Relaxed structures from a DFT study of these cases:
- an O vacancy with added H near the interface of HfO2 on GaN(0001)
- an O vacancy near the interface of HfO2 on GaN(0001)

They can include metastable forms and reference structures, such as a clean host or a free molecule. Learned potentials proposed many of the starting structures, and made any amorphous part.

A periodic cell (Ga75H5Hf36N75O72, charge +1), relaxed in r2SCAN:
263
Lattice="11.4785 0 0 -0.4415 11.47 0 0.3635 -0.1144 23.3649" pbc="T T T"
N 6.718 0.449 0.072
N 8.978 2.629 0.127
N 5.776 3.44 0.088
N 2.557 4.046 0.093
N 10.25 7.891 0.067
N 0.995 10.272 0.083
N 0.589 1.673 0.187
N 10.991 4.745 0.17
N 4.849 6.439 0.171
N 1.813 7.055 0.218
N 6.983 8.667 0.21
N 4.136 9.379 0.182
N 8.009 5.664 0.278
N 9.337 10.964 0.279
N 3.671 1.027 0.372
Ga 4.371 4.618 0.739
Ga 0.528 8.459 0.723
Ga 8.814 9.11 0.672
Ga 8.486 0.873 0.791
Ga 7.553 3.818 0.799
Ga 9.834 6.133 0.823
Ga 5.824 10.112 0.835
Ga 2.793 10.641 0.77
Ga 5.401 1.677 0.86
Ga 2.247 2.248 0.918
Ga 10.751 2.949 0.874
Ga 1.239 5.28 0.862
Ga 3.54 7.667 0.943
Ga -0.332 11.456 0.927
Ga 6.626 6.89 0.955
N 8.454 0.799 2.747
N 4.425 4.617 2.733
N 0.49 8.439 2.711
N 8.867 9.181 2.691
N 0.053 -0.009 2.839
N 5.371 1.587 2.795
N 2.261 2.308 2.841
N 10.664 3.045 2.822
N 7.562 3.855 2.762
N 1.341 5.355 2.798
N 9.764 6.142 2.777
N 5.8 10.02 2.786
N 2.71 10.713 2.752
N 6.65 6.897 2.855
N 3.555 7.675 2.853
Ga 6.697 0.316 3.425
Ga 3.601 1.025 3.407
Ga 8.883 2.571 3.417
Ga 5.782 3.378 3.401
Ga 2.684 4.102 3.431
Ga 11.061 4.845 3.434
Ga 8.007 5.629 3.434
Ga 4.871 6.379 3.434
Ga 1.77 7.151 3.415
Ga 10.196 7.941 3.375
Ga 7.117 8.716 3.395
Ga 4.037 9.473 3.418
Ga 0.955 10.191 3.417
Ga 9.301 10.952 3.393
Ga 0.492 1.781 3.465
N 10.185 7.934 5.346
N 6.679 0.29 5.368
N 3.579 1.036 5.358
N 0.471 1.8 5.399
N 8.87 2.571 5.374
N 5.782 3.358 5.356
N 2.676 4.109 5.38
N 11.061 4.86 5.384
N 7.988 5.638 5.385
N 4.881 6.402 5.376
N 1.779 7.155 5.372
N 7.105 8.704 5.355
N 4.021 9.458 5.367
N 0.925 10.209 5.372
N 9.299 10.976 5.353
Ga 11.503 0.012 6.002
Ga 8.439 0.788 6.018
Ga 5.348 1.56 5.971
Ga 2.242 2.308 5.986
Ga 10.629 3.08 6.031
Ga 7.554 3.847 6.006
Ga 4.448 4.618 5.988
Ga 1.339 5.373 6.02
Ga 9.758 6.154 6.008
Ga 6.652 6.925 5.987
Ga 3.549 7.679 5.989
Ga 0.461 8.432 6.007
Ga 8.865 9.204 6.01
Ga 5.783 9.976 5.996
Ga 2.691 10.724 5.994
N 5.346 1.552 7.915
N 2.227 2.309 7.929
N 4.445 4.622 7.93
N 6.634 6.94 7.949
N 3.534 7.681 7.949
N 5.764 9.979 7.948
N 2.679 10.722 7.943
N 11.489 0.028 7.955
N 8.431 0.784 7.975
N 10.626 3.084 7.987
N 7.559 3.85 7.965
N 1.323 5.369 7.987
N 9.754 6.153 7.969
N 0.449 8.432 7.964
N 8.857 9.213 7.972
Ga 3.574 1.05 8.521
Ga 5.77 3.335 8.524
Ga 2.68 4.088 8.526
Ga 7.972 5.667 8.535
Ga 6.66 0.283 8.59
Ga 0.464 1.804 8.619
Ga 8.883 2.554 8.636
Ga 4.861 6.411 8.555
Ga 1.774 7.161 8.586
Ga 10.161 7.937 8.622
Ga 7.088 8.728 8.607
Ga 4.009 9.457 8.584
Ga 0.898 10.229 8.551
Ga 9.304 10.987 8.645
Ga 11.03 4.85 8.664
N 3.589 1.056 10.448
N 6.654 0.287 10.547
N 5.765 3.346 10.461
N 2.697 4.072 10.469
N 7.952 5.702 10.485
N 4.825 6.416 10.524
N 0.894 10.224 10.49
N 0.484 1.795 10.57
N 8.86 2.552 10.606
N 1.749 7.144 10.567
N 10.142 7.947 10.594
N 7.066 8.755 10.563
N 3.999 9.457 10.553
N 9.306 11 10.622
N 11.004 4.848 10.674
Ga 7.535 3.887 10.959
Ga 2.663 10.76 11.041
Ga 5.33 1.574 11.126
Ga 2.265 2.289 11.063
Ga 4.45 4.602 11.061
Ga 1.351 5.3 11.062
Ga 6.599 6.964 11.054
Ga 0.435 8.477 11.105
Ga 11.531 0.015 11.219
Ga 8.395 0.768 11.222
Ga 9.69 6.167 11.192
Ga 3.504 7.693 11.169
Ga 5.739 10.024 11.237
Ga 8.827 9.232 11.318
Ga 10.62 3.009 11.546
O 7.49 4.101 12.803
O 2.53 10.987 12.846
O 5.248 1.513 12.938
O 1.765 5.188 12.897
O 6.439 6.985 12.928
H 8.772 9.271 12.875
O 2.37 2.371 12.989
O 4.551 4.479 12.953
O 0.615 8.568 12.983
O 0.278 -0.012 13.104
O 9.225 6.445 13.121
H 8.378 6.935 13.053
O 3.363 7.798 13.074
O 5.656 10.06 13.135
O 8.173 0.734 13.188
Hf 1.506 6.992 13.881
Hf 0.457 1.779 14.032
Hf 8.078 2.622 14.03
Hf 6.214 5.187 14.044
Hf 3.916 0.773 14.149
Hf 2.965 3.988 14.076
Hf 5.187 8.265 14.079
Hf 1.258 10.131 14.311
O 11.417 5.904 14.843
O 4.85 6.378 14.825
Hf 7.01 11.034 14.776
O 6.963 8.918 14.935
O 1.876 0.74 15.046
O 6.4 3.389 14.991
O 9.302 3.849 14.999
O 1.326 3.268 15.243
Hf 9.423 5.987 15.201
O 3.12 10.391 15.161
O 2.505 5.703 15.299
O 10.502 1.617 15.402
O 5.587 0.403 15.466
O 3.912 2.523 15.456
O 7.41 5.962 15.525
O 1.476 8.177 15.461
O 7.863 1.505 15.775
O -0.113 10.056 15.764
O 8.682 10.6 15.886
O 4.477 8.48 16.067
O 9.643 7.764 16.215
Hf 0.86 4.902 16.434
Hf 3.811 6.68 16.564
Hf 10.801 0.043 16.712
Hf 5.899 2.193 16.67
Hf 7.929 8.807 16.685
Hf 4.273 10.429 16.844
Hf 9.306 2.893 16.895
O 6.35 10.189 17.019
Hf 2.539 2.148 17.096
O 9.256 5.113 17.128
O 5.059 5.24 17.101
Hf 0.101 8.474 17.137
O 2.495 4.307 17.413
O 0.844 1.185 17.54
O 7.4 3.302 17.532
O 11.226 3.658 17.557
O 0.287 6.411 17.625
O 3.529 0.456 17.688
Hf 7.083 5.355 17.675
O 7.071 7.412 17.926
O 1.812 8.921 17.979
O 9.835 1.302 18.089
O 4.449 2.773 18.142
O 6.025 0.763 18.23
O 10.647 10.062 18.18
O 3.45 6.703 18.584
O 8.215 9.553 18.692
O 4.49 9.658 18.73
Hf 3.864 4.694 18.931
Hf 10.294 5.491 18.911
Hf 6.401 10.512 19.137
Hf 11.532 2.201 19.202
O 2.164 2.547 19.269
O 5.896 4.882 19.328
O 8.318 5.665 19.322
O 10.149 7.54 19.263
Hf 4.362 1.108 19.615
Hf 2.907 8.691 19.561
O 10.026 3.568 19.662
Hf 7.967 7.621 19.832
Hf 9.701 10.43 19.942
O 8.382 0.125 20.393
O 11.436 0.545 20.367
O 1.876 4.968 20.398
O 2.535 10.502 20.381
O 6.436 8.904 20.456
O 5.747 -0.006 20.678
O 5.612 2.446 20.66
O 1.441 7.598 20.783
O 4.047 7.661 21.048
O 11.36 9.728 21.017
O 4.123 4.612 21.089
O 10.35 5.747 21.106
O 9.084 8.81 21.125
O 0.282 2.931 21.246
Hf 6.244 4.399 21.218
O 3.003 1.385 21.287
O 7.974 3.304 21.305
O 6.918 6.482 21.33
Hf 10.906 7.758 21.268
Hf 2.226 3.243 21.444
Hf 7.129 1.281 21.464
Hf 1.14 11.227 21.524
Hf 2.753 6.314 21.64
Hf 10.021 3.835 21.715
Hf 5.764 8.03 22.098
H 9.75 10.906 22.63
H 3.987 0.996 22.718
H 8.252 5.788 22.653

A periodic cell (Ga75H5Hf36N75O72, charge +1), relaxed in r2SCAN:
263
Lattice="11.4785 0 0 -0.4415 11.47 0 0.3635 -0.1144 23.3649" pbc="T T T"
N 6.736 0.461 0.076
N 8.972 2.658 0.149
N 5.78 3.475 0.106
N 2.571 4.083 0.1
N 10.274 7.906 0.055
N 1.008 10.305 0.063
N 0.627 1.755 0.181
N 11.006 4.767 0.165
N 4.862 6.46 0.186
N 1.832 7.078 0.25
N 7.004 8.679 0.2
N 4.152 9.398 0.177
N 8.021 5.681 0.283
N 9.36 11 0.263
N 3.684 1.061 0.358
Ga 0.543 8.485 0.717
Ga 8.839 9.131 0.654
Ga 8.5 0.897 0.802
Ga 7.555 3.845 0.823
Ga 4.378 4.645 0.763
Ga 9.848 6.152 0.82
Ga 5.84 10.117 0.829
Ga 2.811 10.67 0.754
Ga 0.138 0.042 0.9
Ga 5.417 1.702 0.855
Ga 2.286 2.295 0.941
Ga 10.748 2.991 0.881
Ga 1.248 5.303 0.885
Ga 6.647 6.912 0.964
Ga 3.555 7.696 0.955
N 0.507 8.467 2.71
N 8.888 9.207 2.681
N 2.729 10.739 2.743
N 0.075 0.026 2.818
N 8.472 0.822 2.754
N 5.389 1.607 2.794
N 10.678 3.07 2.831
N 7.576 3.878 2.78
N 4.44 4.641 2.752
N 1.355 5.377 2.818
N 9.78 6.164 2.779
N 5.819 10.04 2.785
N 2.284 2.333 2.859
N 6.669 6.92 2.863
N 3.575 7.7 2.864
Ga 6.715 0.335 3.428
Ga 3.623 1.044 3.414
Ga 8.9 2.593 3.43
Ga 5.797 3.397 3.415
Ga 11.074 4.869 3.449
Ga 8.025 5.653 3.445
Ga 4.891 6.405 3.446
Ga 1.786 7.178 3.419
Ga 10.214 7.965 3.373
Ga 7.14 8.741 3.395
Ga 4.056 9.499 3.421
Ga 0.973 10.22 3.411
Ga 9.326 10.976 3.389
Ga 0.51 1.808 3.472
Ga 2.7 4.129 3.45
N 10.204 7.954 5.345
N 6.701 0.309 5.374
N 3.602 1.054 5.367
N 0.493 1.82 5.408
N 8.89 2.59 5.387
N 5.803 3.375 5.37
N 2.695 4.127 5.397
N 11.077 4.879 5.397
N 8.007 5.658 5.395
N 4.902 6.422 5.386
N 1.798 7.175 5.377
N 7.127 8.726 5.356
N 4.041 9.48 5.373
N 0.946 10.231 5.372
N 9.324 10.998 5.353
Ga 11.526 0.032 6.01
Ga 8.462 0.807 6.029
Ga 5.37 1.577 5.981
Ga 2.265 2.325 5.999
Ga 10.649 3.099 6.047
Ga 7.577 3.868 6.021
Ga 4.468 4.638 5.997
Ga 1.357 5.393 6.03
Ga 9.777 6.175 6.02
Ga 6.674 6.948 5.995
Ga 3.567 7.698 5.993
Ga 0.479 8.451 6.01
Ga 8.887 9.224 6.013
Ga 5.805 9.994 6.002
Ga 2.712 10.743 6.003
N 5.37 1.568 7.928
N 2.255 2.319 7.946
N 4.468 4.638 7.937
N 11.515 0.042 7.965
N 8.455 0.803 7.992
N 10.65 3.097 8.004
N 7.585 3.868 7.984
N 1.344 5.38 7.994
N 9.773 6.169 7.976
N 6.656 6.962 7.955
N 3.552 7.695 7.952
N 0.467 8.443 7.968
N 8.88 9.229 7.975
N 5.788 9.995 7.956
N 2.704 10.739 7.958
Ga 3.604 1.065 8.537
Ga 5.792 3.355 8.528
Ga 2.703 4.104 8.536
Ga 6.684 0.297 8.598
Ga 0.491 1.818 8.634
Ga 7.993 5.693 8.556
Ga 4.884 6.429 8.56
Ga 1.792 7.17 8.592
Ga 10.178 7.949 8.641
Ga 7.115 8.746 8.619
Ga 4.035 9.465 8.588
Ga 0.92 10.236 8.555
Ga 8.91 2.572 8.663
Ga 11.048 4.87 8.682
Ga 9.329 10.997 8.653
N 3.635 1.063 10.487
N 5.785 3.362 10.468
N 2.726 4.078 10.478
N 7.962 5.732 10.5
N 4.849 6.432 10.517
N 0.924 10.22 10.495
N 6.677 0.301 10.563
N 0.525 1.798 10.591
N 8.89 2.574 10.65
N 1.767 7.142 10.573
N 10.156 7.96 10.603
N 7.096 8.781 10.576
N 4.028 9.455 10.559
N 9.336 11.007 10.628
N 11.024 4.866 10.671
Ga 7.563 3.927 10.957
Ga 2.69 10.75 11.032
Ga 5.37 1.596 11.112
Ga 2.302 2.302 11.083
Ga 4.473 4.63 11.076
Ga 1.368 5.296 11.073
Ga 6.623 7.001 11.085
Ga 0.448 8.47 11.111
Ga 11.561 0.011 11.214
Ga 8.437 0.771 11.231
Ga 3.521 7.688 11.172
Ga 9.695 6.187 11.279
Ga 5.764 10.029 11.252
Ga 8.855 9.232 11.353
Ga 10.678 3.051 11.567
O 7.347 4.121 12.803
O 2.589 10.974 12.84
O 1.786 5.133 12.913
O 6.23 7.116 12.914
H 8.778 9.336 12.907
O 5.45 1.672 13.029
O 2.487 2.327 13.014
O 4.551 4.546 12.967
O 0.604 8.535 12.995
O 0.33 -0.056 13.097
O 9.334 6.337 13.089
O 3.296 7.805 13.076
O 8.122 0.686 13.165
O 5.604 10.126 13.151
Hf 7.215 2.445 13.838
Hf 1.461 6.924 13.884
Hf 0.52 1.729 14.019
H 9.764 3.527 13.973
Hf 6.221 5.402 14.03
Hf 3.028 3.975 14.123
Hf 5.02 8.37 14.125
Hf 3.909 0.731 14.179
Hf 1.287 10.063 14.305
O 9.175 3.8 14.719
Hf 7.038 10.976 14.768
O 11.431 5.84 14.875
O 4.816 6.457 14.897
O 6.876 8.9 14.942
O 1.947 0.668 15.03
Hf 9.417 6.06 14.988
O 6.157 3.558 15.109
O 3.207 10.329 15.113
O 1.356 3.21 15.247
O 2.506 5.664 15.301
O 10.545 1.589 15.359
O 5.58 0.409 15.473
O 3.882 2.448 15.526
O 7.421 6.039 15.527
O 1.508 8.13 15.462
O 7.763 1.541 15.651
O -0.075 10.03 15.752
O 8.674 10.549 15.864
O 9.649 7.77 16.156
O 4.427 8.485 16.179
Hf 0.851 4.837 16.435
Hf 3.723 6.698 16.615
Hf 10.786 0.002 16.686
Hf 9.244 2.825 16.681
Hf 7.893 8.714 16.655
Hf 5.829 2.161 16.764
Hf 4.289 10.431 16.89
O 9.226 5 16.988
O 6.365 10.178 17.031
O 5.03 5.282 17.146
Hf 0.078 8.427 17.148
Hf 2.494 2.124 17.179
O 2.505 4.297 17.433
O 0.808 1.128 17.536
O 7.38 3.242 17.487
O 11.172 3.6 17.494
Hf 7.102 5.312 17.6
O 0.303 6.362 17.607
O 3.49 0.41 17.739
O 7.034 7.373 17.923
O 9.75 1.306 17.966
O 1.797 8.851 18
O 10.642 10.034 18.149
O 4.377 2.697 18.234
O 5.999 0.711 18.251
O 3.41 6.667 18.652
O 8.229 9.477 18.665
Hf 10.252 5.437 18.805
O 4.494 9.646 18.76
Hf 3.961 4.665 18.899
Hf 6.437 10.45 19.138
Hf 11.411 2.165 19.172
O 8.311 5.641 19.216
O 10.181 7.511 19.197
O 1.931 2.639 19.296
O 5.97 4.73 19.299
O 9.998 3.593 19.649
Hf 2.908 8.633 19.582
Hf 4.353 0.952 19.707
Hf 7.982 7.561 19.819
Hf 9.713 10.342 19.924
O 11.419 0.465 20.309
O 8.404 0.068 20.366
O 6.466 8.849 20.44
O 2.588 10.514 20.362
O 5.789 -0.096 20.71
O 5.577 2.352 20.744
O 1.616 4.97 20.751
O 1.478 7.599 20.815
O 4.096 4.65 21.004
O 11.388 9.663 20.975
O 10.218 5.759 21.08
O 4.059 7.652 21.068
O 9.108 8.735 21.111
O 2.937 1.384 21.235
Hf 6.201 4.335 21.228
Hf 10.932 7.682 21.249
O 11.567 2.773 21.279
O 7.95 3.252 21.291
O 6.903 6.416 21.302
Hf 7.156 1.229 21.461
Hf 2 3.184 21.525
Hf 1.131 11.182 21.47
Hf 9.948 3.846 21.702
Hf 2.766 6.264 21.697
Hf 5.769 8 22.09
H 9.755 10.964 22.613
H 3.986 1.048 22.707
H 8.25 5.799 22.658

A periodic cell (Ga75H5Hf36N75O72, charge +1), relaxed in r2SCAN:
263
Lattice="11.4785 0 0 -0.4415 11.47 0 0.3635 -0.1144 23.3649" pbc="T T T"
N 10.288 7.928 0.038
N 1.012 10.341 0.032
N 6.752 0.493 0.068
N 5.815 3.517 0.1
N 2.589 4.128 0.097
N 11.071 4.804 0.137
N 0.658 1.848 0.187
N 9.008 2.706 0.174
N 4.888 6.525 0.245
N 7.018 8.72 0.203
N 4.167 9.444 0.195
N 9.383 11.045 0.237
N 8.048 5.715 0.29
N 1.862 7.107 0.264
N 3.705 1.107 0.364
Ga 8.858 9.168 0.64
Ga 4.421 4.694 0.742
Ga 0.56 8.508 0.702
Ga 2.823 10.713 0.744
Ga 8.517 0.94 0.793
Ga 7.575 3.884 0.835
Ga 9.88 6.171 0.807
Ga 5.858 10.154 0.841
Ga 0.16 0.104 0.869
Ga 5.445 1.749 0.851
Ga 10.767 3.06 0.909
Ga 1.285 5.347 0.919
Ga 2.329 2.344 0.979
Ga 6.677 6.955 0.98
Ga 3.568 7.744 0.982
N 8.494 0.858 2.746
N 4.465 4.675 2.748
N 0.526 8.503 2.7
N 8.912 9.243 2.67
N 2.746 10.775 2.737
N 0.098 0.07 2.792
N 5.414 1.642 2.792
N 10.701 3.112 2.848
N 7.599 3.912 2.788
N 1.38 5.412 2.842
N 9.808 6.191 2.769
N 5.841 10.077 2.793
N 2.311 2.37 2.88
N 6.7 6.957 2.877
N 3.594 7.74 2.887
Ga 6.74 0.37 3.433
Ga 3.652 1.074 3.421
Ga 8.92 2.626 3.437
Ga 5.819 3.432 3.42
Ga 4.915 6.439 3.447
Ga 1.805 7.219 3.429
Ga 10.233 7.997 3.366
Ga 7.165 8.779 3.402
Ga 4.076 9.538 3.429
Ga 0.99 10.258 3.401
Ga 9.35 11.012 3.379
Ga 0.531 1.843 3.479
Ga 2.733 4.168 3.465
Ga 11.097 4.907 3.468
Ga 8.052 5.686 3.452
N 10.221 7.981 5.34
N 9.344 11.028 5.346
N 6.727 0.34 5.378
N 3.629 1.08 5.37
N 0.515 1.847 5.413
N 8.911 2.618 5.392
N 5.828 3.403 5.374
N 2.721 4.156 5.406
N 11.097 4.908 5.409
N 8.03 5.686 5.401
N 4.925 6.45 5.388
N 1.816 7.204 5.382
N 7.149 8.758 5.361
N 4.064 9.512 5.379
N 0.965 10.26 5.363
Ga 11.544 0.056 6.007
Ga 8.485 0.836 6.039
Ga 5.398 1.605 5.99
Ga 2.292 2.351 5.999
Ga 7.599 3.896 6.033
Ga 4.496 4.667 6.005
Ga 1.378 5.421 6.035
Ga 9.796 6.205 6.031
Ga 6.695 6.978 5.999
Ga 3.589 7.726 5.994
Ga 0.495 8.479 6.007
Ga 8.908 9.254 6.017
Ga 5.829 10.027 6.011
Ga 2.732 10.77 6.006
Ga 10.667 3.126 6.056
N 5.402 1.59 7.935
N 2.286 2.337 7.943
N 4.493 4.659 7.941
N 11.531 0.054 7.958
N 8.478 0.832 8.004
N 10.668 3.114 8.011
N 7.606 3.893 7.995
N 1.362 5.397 7.994
N 9.789 6.19 7.984
N 6.673 6.989 7.956
N 3.569 7.714 7.951
N 0.482 8.459 7.963
N 8.896 9.253 7.98
N 5.811 10.024 7.966
N 2.725 10.76 7.961
Ga 3.639 1.084 8.54
Ga 5.815 3.376 8.545
Ga 2.725 4.126 8.53
Ga 0.938 10.248 8.546
Ga 6.711 0.323 8.624
Ga 0.517 1.83 8.617
Ga 8.006 5.721 8.567
Ga 4.903 6.451 8.563
Ga 1.807 7.187 8.589
Ga 10.192 7.97 8.646
Ga 7.131 8.769 8.632
Ga 4.059 9.481 8.588
Ga 8.928 2.601 8.691
Ga 11.065 4.888 8.689
Ga 9.344 11.021 8.662
N 3.684 1.075 10.491
N 5.804 3.383 10.483
N 2.745 4.092 10.471
N 7.965 5.768 10.506
N 4.857 6.445 10.515
N 0.945 10.214 10.484
N 6.712 0.323 10.594
N 0.567 1.788 10.559
N 1.774 7.144 10.565
N 10.164 7.974 10.608
N 7.106 8.803 10.591
N 4.05 9.459 10.558
N 9.351 11.029 10.64
N 8.904 2.61 10.689
N 11.037 4.872 10.675
Ga 2.336 2.31 11.038
Ga 7.57 3.969 10.99
Ga 2.713 10.759 11.001
Ga 4.487 4.647 11.076
Ga 1.381 5.297 11.071
Ga 6.618 7.029 11.12
Ga 0.46 8.469 11.11
Ga 11.587 0.012 11.184
Ga 5.416 1.623 11.167
Ga 3.525 7.694 11.171
Ga 8.465 0.805 11.275
Ga 9.704 6.194 11.28
Ga 5.774 10.049 11.27
Ga 8.866 9.249 11.361
Ga 10.731 3.042 11.592
O 7.28 4.262 12.813
O 2.602 10.955 12.808
O 1.77 5.096 12.919
O 6.126 7.184 12.92
H 8.777 9.35 12.915
O 2.517 2.318 12.991
O 4.517 4.575 12.973
O 0.572 8.499 13.001
O 5.512 1.7 13.067
O 9.34 6.297 13.092
O 3.21 7.806 13.059
O -0.064 11.379 13.074
O 8.218 0.77 13.249
O 5.543 10.228 13.165
Hf 0.679 1.694 13.923
Hf 7.439 2.634 13.944
Hf 1.39 6.858 13.884
Hf 6.138 5.505 14.041
Hf 4.014 0.689 14.104
Hf 3.056 3.956 14.148
Hf 4.811 8.468 14.202
Hf 1.333 10.011 14.272
H 9.767 1.11 14.481
O 8.99 3.722 14.848
Hf 6.935 10.992 14.758
O 11.383 5.802 14.906
O 4.694 6.517 14.899
O 6.718 8.92 14.92
O 2.061 0.588 14.987
Hf 9.35 5.888 14.967
O 3.351 10.155 14.98
O 10.44 1.404 15.133
O 6.151 3.61 15.135
O 1.339 3.118 15.267
O 2.447 5.587 15.315
O 5.523 0.382 15.522
O 3.882 2.435 15.513
O 7.358 6.185 15.543
O 1.514 8.074 15.463
O 7.698 1.506 15.719
O -0.062 9.997 15.702
O 8.604 10.462 15.782
O 9.603 7.695 16.146
O 4.363 8.422 16.309
Hf 0.802 4.763 16.446
Hf 7.797 8.588 16.565
Hf 5.75 2.171 16.745
Hf 9.104 2.851 16.736
Hf 3.638 6.629 16.664
Hf 10.241 11.318 16.685
Hf 4.265 10.387 16.91
O 9.104 5.002 17.043
O 6.333 10.142 17.038
Hf 2.43 2.038 17.142
O 4.932 5.218 17.135
Hf 0.04 8.342 17.068
O 0.679 1.086 17.323
O 11.06 3.531 17.422
O 2.417 4.263 17.506
O 7.293 3.22 17.556
Hf 6.992 5.302 17.609
O 0.23 6.29 17.615
O 3.422 0.339 17.697
O 9.686 1.209 17.911
O 6.96 7.339 17.951
O 1.72 8.73 18.029
O 10.609 9.936 18.107
O 5.91 0.667 18.238
O 4.309 2.667 18.251
O 8.191 9.422 18.624
O 3.417 6.635 18.726
Hf 10.163 5.394 18.803
O 4.448 9.587 18.772
Hf 3.839 4.632 19.03
Hf 11.336 2.056 19.084
Hf 6.396 10.409 19.123
O 1.852 2.347 19.171
O 10.079 7.445 19.224
O 5.886 4.694 19.262
O 8.212 5.574 19.282
O 9.956 3.519 19.595
Hf 2.869 8.573 19.59
Hf 4.305 0.96 19.669
Hf 7.932 7.534 19.812
Hf 9.655 10.254 19.896
O 8.356 0.008 20.341
O 11.345 0.39 20.277
O 2.556 10.49 20.318
O 6.429 8.829 20.442
O 2.021 4.707 20.534
O 5.524 2.352 20.738
O 5.286 11.356 20.686
O 1.43 7.394 20.8
O 11.411 9.567 20.877
O 4.335 4.886 21.143
O 10.277 5.663 21.05
O 9.079 8.71 21.12
O 11.519 2.715 21.218
Hf 6.282 4.362 21.165
Hf 10.91 7.62 21.235
O 3.987 7.707 21.171
O 2.875 1.359 21.265
O 7.974 3.138 21.267
O 6.91 6.429 21.342
Hf 7.099 1.186 21.426
Hf 1.093 11.11 21.405
Hf 1.912 3.054 21.653
Hf 9.915 3.77 21.668
Hf 2.816 6.204 21.73
Hf 5.757 8.021 22.125
H 9.753 11.02 22.587
H 3.998 1.088 22.714
H 8.264 5.831 22.666
